Computed values

## orthorhombic CHKN2 in P212121
r2SCAN+rVV10 and r2SCAN results
wavenumber of the most intense Raman band: 78 1/cm
area % of the strongest Raman peak: 14
Raman efficiency dS/dΩ of the most intense line: 160 ×10⁻⁹ per cm per sr
Raman efficiency summed over all modes: 1100 ×10⁻⁹ per cm per sr
average ion-clamped dielectric constant: 2.54

## trigonal Ca2SrO3 in P-3m1, n-type conduction
HSE06 with spin–orbit coupling results
Seebeck coefficient S at T = 900 K and doping concentration 1e+18 cm⁻³: -665 μV K⁻¹
Seebeck coefficient S at T = 900 K and doping concentration 1e+19 cm⁻³: -467 μV K⁻¹
Seebeck coefficient S at T = 900 K and doping concentration 1e+20 cm⁻³: -272 μV K⁻¹
Seebeck coefficient S at T = 900 K and doping concentration 1e+21 cm⁻³: -104 μV K⁻¹